| formula | symmetry | method | formation energy from the elements [eV/atom] |
|---|---|---|---|
| Na4Au2BiP | Amm2, #38 | r2SCAN | -0.49 |
| CaLaNi6Pd2B2 | P6/mmm, #191 | r2SCAN | -0.43 |
| ThPdIn | P-62m | r2SCAN | -0.81 |
| AgHg2TcF6 | P2/m, #10 | r2SCAN | -1.75 |
| Am(OH)2Cl | P21/m | r2SCAN | -2.05 |
| Ca2Ni2GaC | Immm, #71 | r2SCAN | -0.37 |
| Sc2AlVO6 | R3, #146 | r²SCAN+U | -3.40 |
| Ag3In4 | P-3, #147 | r2SCAN | 0.00 |
| LaRhPd4 | Cmmm, #65 | r2SCAN | -0.52 |
| AgCo2Se4 | Fd-3m, #227 | r2SCAN | -0.29 |
| HfZrC | P3m1 | r2SCAN | -0.70 |
| KNaHgTe2 | I-4m2, #119 | r²SCAN+rVV10 | -0.80 |
| C8H20Cl4N2Pb | P2_1/c, #14 | r²SCAN+rVV10 | -0.36 |
| Ca2Pt12Ge7 | P-3, #147 | r2SCAN | -0.64 |
| Hf2Cr3Mn | C2/m, #12 | r2SCAN | 0.01 |
| Hf4FeNiP2 | Pm, #6 | r2SCAN | -0.91 |
| HoMn2Ge2 | I4/mmm | r2SCAN | -0.58 |
| BaAg2InGe | Imm2, #44 | r2SCAN | -0.38 |
| AgCu2PdCl6 | P-1, #2 | r²SCAN+U+rVV10 | -0.65 |
| HfFe3Si2 | C2/m, #12 | r2SCAN | -0.41 |
| CuS2 | R-3m, #166 | r2SCAN | -0.15 |
| Ti6GeBi2 | P-62m | r2SCAN | -0.38 |
| MnCu5Au2 | I4/mmm | r2SCAN | -0.02 |
| LiSr2Ge3 | Pnnm | r2SCAN | -0.65 |